RPBE//rev-vdW-DF2 run on Al(CH3)Br* → Al(CH3)* + Br* over the clean Al-terminated D023-ZrAl3(110) surface finished: activation energy from the adsorbed reactant = 0.06 eV
RPBE//rev-vdW-DF2 run on the reaction Rh(cod)(Cp)* → Rh(cyclo[CCH2CH2CHCHCH2CH2CH])(Cp)* + H* on Rh(211) precovered with 7.9 NH per nm², 1.78 nm² cell, cod: 1,5-cyclooctadiene (remark: the reactant is unbound in this method, so this means little) finished: activation energy from the adsorbed reactant = 1.89 eV
RPBE//rev-vdW-DF2 run on reaction Co(acac)2* → Co(CH3C(O)CHC(CH2)O)(acac)* + H* on Co/Si-terminated CoSi(100) precovered with 10.2 H per nm², 1.56 nm² cell, acac: acetylacetonate (remark: the reactant is unbound in this method, so this means little) finished: activation energy from the adsorbed reactant = 1.73 eV
optB88-vdW//rev-vdW-DF2 run on the reaction CHOH* → HCO* + H* on Si-terminated HfSi(210) (axes b < c < a) (remark: the same calculation in rev-vdW-DF2 missed its lab check) finished: activation energy from the adsorbed reactant = 0.79 eV
rev-vdW-DF2 run on reaction Ru(dmpd)2* → Ru(dmpd)* + dmpd* on Ru(0001) precovered with 5.0 H per nm², 1.59 nm² cell, dmpd: 2,4-dimethylpentadienyl (remark: this method missed its lab check on clean surfaces' barriers; the barrier may be far too high, as the path may not begin at the reactant's lowest pose; the search may have missed a lower arrangement of the layer; DFT didn't follow the whole path; the saddle is mainly another motion than the bond's breaking) finished: activation energy from the adsorbed reactant = 0.85 eV
RPBE//rev-vdW-DF2 run on reaction IrCp(CO)* → Ir(Cp)* + CO* on Ir(100) (remark: an adsorbate's ring lies on the surface, and has nearly left its metal; an earlier saddle may be higher) finished: activation energy from the adsorbed reactant = 0.70 eV
rev-vdW-DF2 run on CH3CH(CH3)OH* → CH3CH(CH2)OH* + H* on EtCp-precovered Mo(110) (2.3 EtCp/nm²), slab cell with a surface area of 1.75 nm² (remark: this method missed its lab check on clean surfaces' barriers) finished: activation energy from the adsorbed reactant = 0.99 eV, apparent activation barrier, referenced to the gas-phase reactant = 0.37 eV
r2SCAN+rVV10//rev-vdW-DF2 run on dissociation of adsorbed Si3H8 into SiH3SiH2SiH2* and H* on Si-terminated NbSi2(10-12) bearing 7.8 CH3O per nm², slab cell with a surface area of 1.53 nm² (remark: the same calculation in rev-vdW-DF2 missed its lab check on clean surfaces' barriers; the surface itself rearranges; an adsorbed state may be short-lived; it may split as it lands; the barrier may be too high, as the path starts above the reactants' lowest state; the layer rearranges into a higher form than its reference, and a lower one may exist) finished: activation energy from the adsorbed reactant = 1.88 eV
RPBE//rev-vdW-DF2 run on reaction ScCp2* → Sc(Cp)* + (Cp)* on Sc/Si-terminated ScSi(010) (axes c < a < b) (remark: DFT didn't follow the whole path) finished: activation energy from the adsorbed reactant = 1.05 eV
r2SCAN+rVV10//rev-vdW-DF2 run on SiH3CH3* scission to SiH2CH3* + H* over Ni-terminated δ-phase Ni2Si (100) (lattice axes b < a < c) carrying 2.9 preadsorbed CH2CHCH2 per nm², slab cell with a surface area of 1.05 nm² (remark: the same calculation in rev-vdW-DF2 missed its lab check on clean surfaces' barriers; the layer rearranges into a higher form than its reference, and a lower one may exist) finished: activation energy from the adsorbed reactant = 0.00 eV, reverse activation energy relative to the separately adsorbed products = 0.19 eV, apparent activation barrier, referenced to the gas-phase reactant = -1.51 eV, transition-state energy relative to that on the clean surface, both referenced to the gas phase = 0.37 eV
rev-vdW-DF2 run on reaction Al(N(CH3)2)3* → Al(N(CH3)2)2* + N(CH3)2* on Al-terminated θ-CuAl2(001) precovered with 2.2 acac per nm², 1.83 nm² cell, acac: acetylacetonate (remark: this method missed its lab check on clean surfaces' barriers; the surface itself rearranges; the layer rearranges into a higher form than its reference, and a lower one may exist; the layer has a lower arrangement that the search missed) finished: activation energy from the adsorbed reactant = 1.57 eV
RPBE//rev-vdW-DF2 run on the reaction CH3CHCH3* → CH3CCH3* + H* on Al-terminated Ni2Al3(10-11) finished: activation energy from the adsorbed reactant = 1.41 eV
RPBE//rev-vdW-DF2 run on Cl atom transfer from adsorbed SiBrCl2 to the Si-terminated Mo5Si3(110) surface, leaving SiBrCl* finished: activation energy from the adsorbed reactant = 0.19 eV
RPBE//rev-vdW-DF2 run on SiBrI3* → SiI3* + Br* step on ZrSi2(021) with Si termination and axes c < a < b (remark: an adsorbed state has a lower form, perhaps behind a barrier; the surface itself rearranges; only an estimate, as no saddle converged; the reactant is unbound in this method, so this means little) finished: activation energy from the adsorbed reactant = 0.44 eV
RPBE//rev-vdW-DF2 run on reaction IrCl* → Ir* + Cl* on Al/Ir-terminated IrAl(110) precovered with 3.9 I per nm², slab cell with a surface area of 1.02 nm² finished: activation energy from the adsorbed reactant = 0.55 eV, reverse activation energy relative to the separately adsorbed products = 0.26 eV, transition-state energy relative to that on the clean surface, both referenced to the gas phase = 0.47 eV
optB88-vdW//rev-vdW-DF2 run on reaction Al(N(CH3)2)(iPr-amd)* → Al(N(CH3)2)* + iPr-amd* on Al-terminated NiAl(100), iPr-amd: N,N'-diisopropylacetamidinate (remark: the same calculation in rev-vdW-DF2 missed its lab check) finished: activation energy from the adsorbed reactant = 0.56 eV
r2SCAN+rVV10//rev-vdW-DF2 run on reaction Ti(HN(CH3)2)(N(CH3)2)(NH2)(Cp)* → Ti(N(CH3)2)(NH2)(Cp)* + HN(CH3)2* on N/Ti-terminated TiN(100) (remark: the same calculation in rev-vdW-DF2 missed its lab check) finished: activation energy from the adsorbed reactant = 0.32 eV
RPBE//rev-vdW-DF2 run on dissociation of adsorbed SiCl4 into SiCl3* and Cl* on Si-terminated Mo3Si(110) bearing 3.7 N(CH3)2 per nm², slab cell with a surface area of 1.35 nm² (remark: the search may have missed a lower arrangement of the layer; DFT didn't follow the whole path; the reactant is unbound in this method, so this means little) finished: activation energy from the adsorbed reactant = 2.58 eV
rev-vdW-DF2 run on reaction H2* → 2 H* on Al/Rh-terminated RhAl(110) precovered with 15.8 Al per nm², slab cell with a surface area of 1.01 nm² (remark: this method missed its lab check on clean surfaces' barriers; the surface itself rearranges) finished: activation energy from the adsorbed reactant = 0.88 eV, reverse activation energy relative to the separately adsorbed products = 1.08 eV, apparent activation barrier, referenced to the gas-phase reactant = 0.83 eV
optB88-vdW//rev-vdW-DF2 run on bond scission step SiH2I2* → SiHI2* + H* on the Ni/Si-terminated (111) facet of NiSi at an initial coverage of 5.2 I* per nm², slab cell with a surface area of 1.16 nm² (remark: the same calculation in rev-vdW-DF2 missed its lab check on clean surfaces' barriers; it may split as it lands; the layer rearranges into a higher form than its reference, and a lower one may exist) finished: activation energy from the adsorbed reactant = 0.89 eV
r2SCAN+rVV10//rev-vdW-DF2 run on reaction Ti(N(CH3)2)3(Cp)* → Ti(cyclo[CCHCHCHCH])(N(CH3)2)3* + H* on Si-terminated C54-TiSi2(111) precovered with 8.8 Cl per nm², slab cell with a surface area of 1.82 nm² (remark: the same calculation in rev-vdW-DF2 missed its lab check on clean surfaces' barriers; the surface itself rearranges; the layer rearranges into a lower form than its reference; an adsorbed state may be short-lived; counts from the reactant's rearranged layer; the top may be too high, as its layer is in a higher form than the reactant's; may include a further rebuilding of the surface) finished: activation energy from the adsorbed reactant = 2.92 eV
rev-vdW-DF2 run on CHCHCHCHCCH* → CHCCHCHCHC* + H* on Cu(111) (remark: this method missed its lab check) finished: activation energy from the adsorbed reactant = 0.58 eV
r2SCAN+rVV10//rev-vdW-DF2 run on reaction Ir(Me-amd)(CO)* → Ir(Me-amd)* + CO* on Si-terminated IrSi(011) (axes b < a < c) precovered with 15.3 Si per nm², 1.57 nm² cell, Me-amd: N,N'-dimethylacetamidinate (remark: the same calculation in rev-vdW-DF2 missed its lab check on clean surfaces' barriers; the surface itself rearranges; the layer is metastable) finished: activation energy from the adsorbed reactant = 1.04 eV, transition-state energy relative to that on the clean surface, both referenced to the gas phase = -0.93 eV
r2SCAN+rVV10//rev-vdW-DF2 run on reaction Ru(dmbd)(CO)3* → Ru(dmbd)(CO)2* + CO* on Al-terminated RuAl(100) precovered with 16.1 H per nm², 1.61 nm² cell, dmbd: 2,3-dimethylbutadiene (remark: the same calculation in rev-vdW-DF2 missed its lab check on clean surfaces' barriers; the barrier may be too high, as the path starts above the reactants' lowest state; the saddle has no imaginary mode on a rigid slab) finished: activation energy from the adsorbed reactant = 0.93 eV, apparent activation barrier, referenced to the gas-phase reactant = -1.87 eV, transition-state energy relative to that on the clean surface, both referenced to the gas phase = -1.38 eV